crystal & system & theory & remark & theoretical band gap (counting any defect levels) [eV] \\
\hline
magnesium- and tantalum-codoped wurtzite AlN, with 16.7% and 8.33% of cation sites occupied, respectively & (0001) film, -1% epitaxial strain, one Al₃₆Mg₈Ta₄N₄₈ SQS supercell & HSE06 on r2SCAN+rVV10 geometries & this method missed its lab check & 3.1 \\